Simulation summary

[harmonic transition-state theory on optB88-vdW//rev-vdW-DF2] HI* → H* + I* on Cl-precovered Rh(111) (7.0 Cl/nm²), 1.01 nm² cell (remark: the same calculation in rev-vdW-DF2 missed its lab check on clean surfaces' barriers; any barrier to entering the layer is left out): log10 of the reaction probability per collision from the gas (300 °C, if the layer doesn't block it) = -0.5
[harmonic transition-state theory on RPBE//rev-vdW-DF2] the reaction Ru(acac)2(CO)2* → Ru(acac)(CO)2* + acac* on Ru(0001) precovered with 15.7 Zn per nm², 1.59 nm² cell, acac: acetylacetonate (remark: DFT didn't follow the whole path; may be too fast, as any rise to the separated fragments isn't counted): log10 of the reaction probability per collision from the gas (300 °C) = -25.3
[harmonic transition-state theory on rev-vdW-DF2] surface reaction HCOOH_ads → CHOH_ads + O_ads on Mo(321) with 6.3 × 10¹⁴ cm⁻² of preadsorbed Br, 1.11 nm² cell (remark: this method missed its lab check on clean surfaces' barriers; any barrier to entering the layer is left out): log10 of the reaction probability per collision from the gas (300 °C, if the layer doesn't block it) = -0.2
[harmonic transition-state theory on RPBE//rev-vdW-DF2] reaction Ir(EtCp)(cod)* → Ir(cod)* + (EtCp)* on Ir(211) precovered with 7.7 CO per nm², 1.82 nm² cell, cod: 1,5-cyclooctadiene (remark: any barrier to entering the layer is left out; DFT didn't follow the whole path; may be too fast, as any rise to the separated fragments isn't counted): log10 of the reaction probability per collision from the gas (300 °C, if the layer doesn't block it) = -25.4
[harmonic transition-state theory on RPBE//rev-vdW-DF2] reaction Ti(N(CH3)2)3(Cp)* → Ti(N(CH3)2)2(Cp)* + N(CH3)2* on Si-terminated C54-TiSi2(111) precovered with 13.2 H per nm², 1.82 nm² cell (remark: the surface itself rearranges; counts from the reactant's rearranged layer; the top may be too high, as its layer is in a higher form than the reactant's; the search may have missed a lower arrangement of the layer; may include a further rebuilding of the surface; may be too fast, as any rise to the separated fragments isn't counted): log10 of the reaction probability per collision from the gas (300 °C, if the layer doesn't block it) = -24.3